MoW₃S₄Te₄ (P3m1, trigonal), neutral v_{Te} center (site 2 of 4), 36 atoms per supercell, pure elements as reference; rev-vdW-DF2; formation enthalpy: 1.7 eV
HfZrSi2O8 (I-4m2), neutral H interstitial, 36-atom cell, from the pure elements; DFT (PBE); formation enthalpy: 3.1 eV
WMoGe2Si2 (Amm2), neutral Ge vacancy (next to 2 Ge, 2 Mo, 3 Si and 3 W), 36-atom cell, from the pure elements; MACE-MPA-0 (machine-learned potential); formation enthalpy: 1.0 eV
FeZr₂ (I4/mcm, tetragonal), neutral Fe_{Zr} center, Fe-rich limit, 24-atom supercell; DFT (PBEsol); formation enthalpy: 0.9 eV
half-Heusler SnNiTi, neutral v_{Ni} center, 24 atoms per supercell, pure elements as reference; DFT (PBE); formation enthalpy: 2.2 eV
Pt₂KS₃ (R3̄m, rhombohedral), neutral Pt_{S} center, 24 atoms per supercell, pure elements as reference; DFT (PBEsol); formation enthalpy: 2.9 eV
GeBiSbTe₄ (R3m, rhombohedral), neutral Sb_{Bi} center, 28 atoms per supercell, pure elements as reference; r²SCAN+rVV10 (remark: doubtful: it includes the strain energy of another functional's geometry); formation enthalpy: 0.3 eV
Zn2SSe (P-4m2), neutral Se vacancy, under +3% of biaxial strain in the (001) plane, 32-atom cell, from the pure elements; optB86b-vdW (remark: doubtful: it includes the strain energy of another functional's geometry); formation enthalpy: 3.6 eV
CdSiAs₂ (R3m, rhombohedral), neutral v_{Cd} center, 28 atoms per supercell, pure elements as reference; MACE-MPA-0 (machine-learned potential); formation enthalpy: 0.8 eV
AlNb₃C₂ (P6₃/mmc, hexagonal), neutral v_{Al} center, 48 atoms per supercell, pure elements as reference; PET-OMAD-S (machine-learned potential); formation enthalpy: 2.6 eV
zinc-blende Si₀.₅Sn₀.₅, neutral Liᵢ center, Si-rich limit, 32-atom supercell; DFT (PBEsol); formation enthalpy: 0.0 eV
ordered ZrAs₁.₅P₀.₅ (Pm, monoclinic), neutral v_{As} center (site 4 of 6), 24 atoms per supercell, pure elements as reference; DFT (r2SCAN) (remark: doubtful: it includes the strain energy of another functional's geometry); formation enthalpy: 2.6 eV
ordered In₀.₃₇₅Ga₀.₆₂₅N (P3m1, trigonal), neutral In_{Ga} center (site 5 of 5), 48 atoms per supercell, pure elements as reference; DFT (r2SCAN); formation enthalpy: 1.0 eV
ordered Ga₀.₂Al₀.₈P (Imm2, orthorhombic), neutral Ga_{P} center (next to 4 Al), 30 atoms per supercell, pure elements as reference; DFT (LDA) (remark: doubtful: it includes the strain energy of another functional's geometry); formation enthalpy: 3.7 eV
NbTaVC₃ (P3m1, trigonal), neutral Va_{V} center, 24 atoms per supercell, pure elements as reference; PET-MAD-S 1.6 (machine-learned potential); formation enthalpy: 4.5 eV
LiRhAl2 (Fm-3m), neutral Rh vacancy, 32-atom cell, from the pure elements; DFT (PBEsol); formation enthalpy: 3.2 eV
Ni2B (I4/mcm), neutral Ni vacancy, 24-atom cell, Ni-rich; PET-OMat-S (machine-learned potential); formation enthalpy: 1.5 eV
WN (P6₃mc, hexagonal), neutral Oᵢ center, N-rich limit, 36-atom supercell; DFT (PBE); formation enthalpy: -1.0 eV
vysotskite (PdS) (P42/m), neutral Pd vacancy (site 1 of 3), 32-atom cell, Pd-rich; PET-MAD-S 1.6 (machine-learned potential); formation enthalpy: 2.3 eV
Nb₂ZrCaO₈ (C2, monoclinic), neutral v_{O} center (site 3 of 4), 24 atoms per supercell, pure elements as reference; DFT (PBEsol) (remark: doubtful: it includes the strain energy of another functional's geometry); formation enthalpy: 5.9 eV
2H-SnS2 (P-3m1), neutral Li interstitial, 27-atom cell, S-rich; DFT (LDA) (remark: doubtful: it includes the strain energy of another functional's geometry); formation enthalpy: -1.9 eV
TiHf₂Se₆ (C2/m, monoclinic), neutral v_{Se} center (next to 1 Hf and 2 Ti), 27 atoms per supercell, pure elements as reference; rev-vdW-DF2; formation enthalpy: 2.5 eV
ordered Ge₁.₅Si₁.₅N₄ (P6̄, hexagonal), neutral Hᵢ center, 28 atoms per supercell, pure elements as reference; WC (remark: doubtful: it includes the strain energy of another functional's geometry); formation enthalpy: 2.5 eV
TaMoTe₄ (P6̄m2, hexagonal), neutral Teᵢ center, 24 atoms per supercell, pure elements as reference; SevenNet-l3i5 (machine-learned potential) (remark: doubtful: it includes the strain energy of another functional's geometry); formation enthalpy: 2.3 eV
Y₂O₂Se (P3̄m1, trigonal), neutral v_{Y} center, 30 atoms per supercell, pure elements as reference; AM05 (remark: doubtful: it includes the strain energy of another functional's geometry); formation enthalpy: 10.1 eV
Si₅C₃Ge₂ (Cm, monoclinic), neutral v_{Si} center (site 2 of 3), 30 atoms per supercell, pure elements as reference; PET-OMat-S (machine-learned potential); formation enthalpy: 0.4 eV
Si₄C₃Ge (P4̄m2, tetragonal), neutral v_{Si} center (next to 4 C), 32 atoms per supercell, pure elements as reference; DFT (PBEsol) (remark: doubtful); formation enthalpy: 4.2 eV
ordered W₀.₂Mo₀.₈C (Amm2, orthorhombic), neutral v_{C} center (site 1 of 3), 30 atoms per supercell, pure elements as reference; DFT (r2SCAN) (remark: doubtful: it includes the strain energy of another functional's geometry); formation enthalpy: 2.4 eV
NbRuSr₂O₆ (I4/m, tetragonal), neutral v_{O} center (6-fold site), 30 atoms per supercell, pure elements as reference; DFT (r2SCAN) (remark: doubtful: it includes the strain energy of another functional's geometry); formation enthalpy: 5.1 eV
wurtzite ZnO (P63mc), neutral O vacancy, 36-atom cell, Zn-rich; optB88-vdW (remark: doubtful: it includes the strain energy of another functional's geometry); formation enthalpy: 0.9 eV
MgGeN2 (P3m1), neutral N vacancy (next to 1 Ge), 36-atom cell, from the pure elements; r²SCAN+D3(BJ) (remark: doubtful: it includes the strain energy of another functional's geometry); formation enthalpy: 2.3 eV
Zr₂Hf₂C₃N (R3̄m, rhombohedral), neutral v_{Hf} center, 32 atoms per supercell, pure elements as reference; MACE-MPA-0 (machine-learned potential); formation enthalpy: 6.2 eV